Computed values

crystal  symmetry  method  atomic volume [Å^3/atom]
ordered Ga₀.₅In₀.₅N  P3m1  GGA-PBE  14